| Crystal | Space group | Case | Theory | Remark | Isotropic ¹³⁹La hyperfine coupling a [MHz] | Axial ¹³⁹La hyperfine coupling b (A∥ = a + 2b) [MHz] |
|---|---|---|---|---|---|---|
| hexagonal La2O3 | P-3m1 | Si on La's site next to a vacancy of La, charge -1, spin 1/2, about C1 symmetry, nucleus: La with 7 O at 2.36 to 2.88 Å, 4.56 Å from the atom with the most spin | DD-PBE0 on HSE06 geometries | this charge is never the stable one; the isotropic part lacks core polarization | 24.7 | 5.62 |